orthorhombic VNbCN (Pmm2) was studied in PET-OMat-S (machine-learned potential), where its VRH shear modulus G equals 184.9 GPa, its Hill Young's modulus E_H equals 461.8 GPa, its Poisson's ratio (Voigt–Reuss–Hill average) equals 0.249, its speed of sound (longitudinal, polycrystalline) equals 8.934 km s⁻¹, its isotropic aggregate V_S equals 5.167 km s⁻¹ and its Debye temperature (elastic) equals 787.9 K. In the lab, InAs (F-43m) shows a shear modulus of 28 GPa and a Young's modulus of 74 GPa. wurtzite indium(III) arsenide was studied in DFT (PBEsol) (remark: doubtful), where its VRH shear modulus G equals 24.10 GPa, its Hill Young's modulus E_H equals 63.15 GPa, its C11 equals 89.26 GPa, its C12 equals 44.94 GPa, its C13 equals 30.40 GPa and its C33 equals 108.5 GPa. hexagonal Ca2Y2CBi2 (P-6m2) was studied in PET-MAD-S 1.6 (machine-learned potential), where its VRH shear modulus G equals 23.68 GPa, its Hill Young's modulus E_H equals 60.93 GPa, its C11 equals 69.27 GPa, its C12 equals 36.15 GPa, its C13 equals 32.42 GPa and its C33 equals 89.25 GPa. Within SevenNet-l3i5 (machine-learned potential), hexagonal Pd6Ge2Si (P-62c) is found to have a VRH shear modulus G of 30.98 GPa, a Hill Young's modulus E_H of 87.42 GPa, a largest normal-mode wavenumber at the simulation cell's Brillouin-zone center of 326.1 cm⁻¹ and an energy measured from that of the P-62m ordering with an unlike-pair fraction of 50% of 27.42 meV per atom. Within EAM (force field), rhombohedral NiCoFe2 (R-3m) is found to have a VRH shear modulus G of 47.36 GPa, a Hill Young's modulus E_H of 128.4 GPa, a C11 of 260.4 GPa, a C12 of 108.6 GPa, a C13 of 76.81 GPa and a C33 of 287.1 GPa. Within DFT (PBEsol), tetragonal Sc2LaS4I (P4/mmm) (on the lattice of LaSc2S4Br) is found to have a VRH shear modulus G of 14.12 GPa, a Hill Young's modulus E_H of 39.42 GPa, a C11 of 105.5 GPa, a C12 of 62.41 GPa and a C13 of 41.96 GPa. Within PET-OMat-S (machine-learned potential), orthorhombic ordered Ta0.5Nb0.5C (Pmm2) is found to have a VRH shear modulus G of 101.9 GPa, a Hill Young's modulus E_H of 271.6 GPa, a Poisson's ratio (Voigt–Reuss–Hill average) of 0.332, a speed of sound (longitudinal, polycrystalline) of 6.189 km s⁻¹, an isotropic aggregate V_S of 3.103 km s⁻¹ and a Debye temperature (elastic) of 456.7 K. orthorhombic ordered Ga0.25In0.75Sb (Amm2) was studied in r2SCAN meta-GGA, where its VRH shear modulus G equals 23.83 GPa, its Hill Young's modulus E_H equals 60.81 GPa, its Poisson's ratio (Voigt–Reuss–Hill average) equals 0.276, its H_V (empirical estimate) equals 3.598 GPa, its speed of sound (longitudinal, polycrystalline) equals 3.722 km s⁻¹ and its isotropic aggregate V_S equals 2.070 km s⁻¹. Within rVV10, orthorhombic ordered W0.5Mo0.5Te2 (Pmma) is found to have a VRH shear modulus G of 27.61 GPa and a Hill Young's modulus E_H of 67.45 GPa. orthorhombic TaOS (Cmmm) was studied in MACE-MPA-0 (machine-learned potential), where its VRH shear modulus G equals 75.29 GPa, its Hill Young's modulus E_H equals 196.0 GPa, its Poisson's ratio (Voigt–Reuss–Hill average) equals 0.302, its speed of sound (longitudinal, polycrystalline) equals 5.692 km s⁻¹, its isotropic aggregate V_S equals 3.033 km s⁻¹ and its Debye temperature (elastic) equals 404.7 K. When CoPt (phase not stated) is measured, the Young's modulus is 196.13 GPa (tempered after quenching, partly ordered). L10 CoPt (P4/mmm) was studied in SevenNet-0 (machine-learned potential), where its VRH shear modulus G equals 69.18 GPa, its Hill Young's modulus E_H equals 187.2 GPa, its C11 equals 339.4 GPa, its C12 equals 142.2 GPa, its C13 equals 179.4 GPa and its C33 equals 245.5 GPa. Within r2SCAN meta-GGA, cristobalite-type BPO4 (I-4) is found to have a VRH shear modulus G of 65.83 GPa, a Hill Young's modulus E_H of 147.2 GPa, a C11 of 159.1 GPa, a C12 of -38.87 GPa and a C13 of 50.73 GPa. Within SevenNet-0 (machine-learned potential), rhombohedral ordered Ta0.8Nb0.2C (R-3m) is found to have a VRH shear modulus G of 129.0 GPa, a Hill Young's modulus E_H of 339.7 GPa, a C11 of 471.3 GPa, a C12 of 206.6 GPa, a C13 of 249.4 GPa and a C33 of 426.0 GPa. monoclinic CrZr2HfN4 (C2/m) was studied in PET-OMat-S (machine-learned potential), where its VRH shear modulus G equals 119.4 GPa, its Hill Young's modulus E_H equals 307.6 GPa, its Poisson's ratio (Voigt–Reuss–Hill average) equals 0.288, its speed of sound (longitudinal, polycrystalline) equals 6.812 km s⁻¹, its isotropic aggregate V_S equals 3.717 km s⁻¹ and its Debye temperature (elastic) equals 550.6 K. rhombohedral ordered RuSi0.25Ge0.75 (R3) (on the lattice of Co4SiGe3) was studied in SevenNet-l3i5 (machine-learned potential), where its VRH shear modulus G equals 100.8 GPa, its Hill Young's modulus E_H equals 277.7 GPa, its C11 equals 512.5 GPa, its C12 equals 310.2 GPa, its C13 equals 306.0 GPa and its C33 equals 538.4 GPa. Within PET-MAD-S 1.6 (machine-learned potential), Cd4MgSe5 (I-4m2) is found to have a VRH shear modulus G of 16.15 GPa, a Hill Young's modulus E_H of 43.56 GPa, a C11 of 74.20 GPa, a C12 of 28.48 GPa, a C13 of 41.80 GPa and a C33 of 59.26 GPa. wurtzite magnesium telluride was studied in DFT (PBEsol), where its VRH shear modulus G equals 11.13 GPa, its Hill Young's modulus E_H equals 30.31 GPa, its C11 equals 52.54 GPa, its C12 equals 31.01 GPa and its C13 equals 26.29 GPa. orthorhombic Al7PtTi4 (Pmmm) was studied in PET-OMat-S (machine-learned potential), where its VRH shear modulus G equals 66.10 GPa, its Hill Young's modulus E_H equals 166.8 GPa, its Poisson's ratio (Voigt–Reuss–Hill average) equals 0.262, its speed of sound (longitudinal, polycrystalline) equals 6.373 km s⁻¹, its isotropic aggregate V_S equals 3.618 km s⁻¹ and its Debye temperature (elastic) equals 477.6 K. Within MACE-MPA-0+D3(BJ) (machine-learned potential), monoclinic In2GeSnO7 (Cm) is found to have a VRH shear modulus G of 41.49 GPa, a Hill Young's modulus E_H of 109.2 GPa, a Poisson's ratio (Voigt–Reuss–Hill average) of 0.316, a speed of sound (longitudinal, polycrystalline) of 5.176 km s⁻¹, an isotropic aggregate V_S of 2.687 km s⁻¹ and a Debye temperature (elastic) of 371.5 K. rhombohedral Al4Ni2CoRu (R-3m) was studied in SevenNet-0 (machine-learned potential), where its VRH shear modulus G equals 45.91 GPa, its Hill Young's modulus E_H equals 126.6 GPa, its C11 equals 251.2 GPa, its C12 equals 138.1 GPa, its C13 equals 126.2 GPa and its C33 equals 278.4 GPa. orthorhombic MoGeO4 (Cmmm) was studied in SevenNet-0 (machine-learned potential) (remark: doubtful: it relaxed to a cell whose proportions differ from the given one's by over 8%), where its VRH shear modulus G equals 62.84 GPa, its Hill Young's modulus E_H equals 170.9 GPa, its Poisson's ratio (Voigt–Reuss–Hill average) equals 0.360, its speed of sound (longitudinal, polycrystalline) equals 6.989 km s⁻¹, its isotropic aggregate V_S equals 3.268 km s⁻¹ and its Debye temperature (elastic) equals 493.4 K. Within EAM (force field), tetragonal AgAuMg6 (P4/mmm) is found to have a VRH shear modulus G of 20.09 GPa, a Hill Young's modulus E_H of 53.44 GPa, a C11 of 65.07 GPa, a C12 of 45.80 GPa, a C13 of 46.04 GPa and a C33 of 64.85 GPa. B2 CoFe (Pm-3m) was studied in EAM (force field), where its VRH shear modulus G equals 68.39 GPa, its Hill Young's modulus E_H equals 183.0 GPa, its C11 equals 221.9 GPa, its C12 equals 171.0 GPa, its C44 equals 129.1 GPa and its Poisson's ratio (Voigt–Reuss–Hill average) equals 0.338. In experiments on Nb0.5Zr0.5 (alloy, bcc, Im-3m), the Debye temperature is 238 K (calorimetric). Within MACE-MPA-0 (machine-learned potential), orthorhombic NbZr (Cmmm) is found to have a VRH shear modulus G of 21.53 GPa, a Hill Young's modulus E_H of 60.70 GPa, a Poisson's ratio (Voigt–Reuss–Hill average) of 0.410, a speed of sound (longitudinal, polycrystalline) of 4.344 km s⁻¹, an isotropic aggregate V_S of 1.699 km s⁻¹ and a Debye temperature (elastic) of 209.5 K.